DFT results

DD-RSH-CAM with spin-orbit coupling predicts that Ba1 Br6 Mg1 Rb2 (Fm-3m) has a theoretical band-gap energy of 6.84 eV.
PBE gives Os2 Ta5 W2 (C2/m) a formation energy per atom of -0.26 eV atom⁻¹.
r2SCAN+rVV10 predicts that As2 Ba1 Mg4 Si1 (P4/mmm) has a magnetic moment of 0.00 μ_B/atom.
r2SCAN+U predicts that Ca1 Li2 O4 Ti1 (Pc) has a volume of 12.5 Å³/atom.